mBEEF predicts that a neutral Au-on-Pd antisite in Pd2Au3In3 in P31m, no. 157 (simulation box of 24 atoms) has a density of states within about 0.4 eV of the Fermi level of 0.239 states/eV per atom. DFT-LDA predicts that YZrAs in I4/mmm, no. 139 has a density of states within about 0.4 eV of the Fermi level of 0.844 states/eV per atom.